Computed values

Li2MgY3S6 [C2/m] by r2SCAN meta-GGA → Debye temperature derived from elastic moduli 416.7 K
Bi2ZrSb [#36] by HSE06 hybrid DFT → Debye temperature derived from elastic moduli 223.8 K